DFT results

[r2SCAN with half a core hole] amorphous In-Ga-Zn oxide (In:Ga:Zn = 3:1:2), O atom (of a hydroxyl; neighbours In at 2.08 Å (which has 6 O), In at 2.13 Å (6 O), Zn at 2.15 Å (5 O); H at 1.005 Å; 1.01 Å from the defect) at interstitial H (charge +1; as a hydroxyl; nearest metals In at 2.5 Å, Ga at 2.5 Å, In at 2.6 Å, In at 2.7 Å and Zn at 2.8 Å), 1 eV broadening, energy scale calibrated to ZnO's measured peak (remark: not checked against measurements; a learned potential made the glass): O K-edge XANES peak height (absolute cross section, peak 1 of 3) = 0.65 Mb, O K-edge XAS intensity at the top of peak 2 of 3 (as a cross section) = 1.42 Mb, O K-edge NEXAFS cross section at the 3rd of 3 maxima = 1.38 Mb
[LAK with a full core hole on r2SCAN geometries] a-In-Zn-O (cation ratio In:Zn = 5:1), O atom (neighbours Zn at 1.89 Å (which has 4 O), In at 2.07 Å (5 O), In at 2.14 Å (5 O), In at 2.34 Å (4 O); 2.79 Å from the defect) at an O vacancy (charge 0; the missing O was bonded to 3 In; nearest metals In at 1.5 Å, In at 1.9 Å, In at 2.7 Å, In at 2.8 Å and Zn at 2.9 Å), spectral broadening 1 eV, measured ZnO peak used as the energy calibration standard (remark: not checked against measurements; a learned potential made the glass): O K-edge XANES peak height (absolute cross section, peak 1 of 2) = 0.99 Mb, O K-edge XAS intensity at the top of peak 2 of 2 (as a cross section) = 0.64 Mb